Simulation summary

When GePd3PtSi3 (Pm, #6) is calculated with DFT (PBE) (remark: doubtful: it includes the strain energy of another functional's geometry), the energy relative to the composition-weighted average of Pt4GeSi3 and Pd4GeSi3 in their Pm forms is -7.736 meV atom⁻¹.
We ran DFT (PBE) on GePdPt3Si3 (Pm, #6) (remark: doubtful: it includes the strain energy of another functional's geometry) and found that its energy relative to the composition-weighted average of Pt4GeSi3 and Pd4GeSi3 in their Pm forms is -13.98 meV atom⁻¹.